Calculated properties

NaAg3I4 [P-43m], +0.75% biaxial strain in the (001) plane / DFT (PBE) / calculated bandgap energy 1.8 eV
orthorhombic Al1 Ga1 In2 N4 [Ama2, orthorhombic] / HSE06@PBE / calculated bandgap energy 1.7 eV
monoclinic Ge1 N4 Si2 [Pm, monoclinic] / DFT (PBE) / calculated bandgap energy 3.8 eV
tetragonal C1 Ge1 Si2 [P-4m2, tetragonal], -2% uniaxial strain along [100] / DFT (PBE) / calculated bandgap energy 0.0 eV
RbLiCd2Cl6 [P4/mmm], at 3 GPa / r2SCAN meta-GGA / calculated bandgap energy 2.6 eV
monoclinic K2 Nb1 O6 Ta1 [Pm, monoclinic] / HSE06@PBE / calculated bandgap energy 3.8 eV; vs experiment: KTa0.5Nb0.5O3 (alloy): band gap = 3.6 eV
Al3InN4 [P-43m] / PBE+D4 / calculated bandgap energy 2.5 eV
orthorhombic Mn2 Ni6 Pd3 Pt1 [Pmm2, orthorhombic] / LAK / calculated bandgap energy 0.0 eV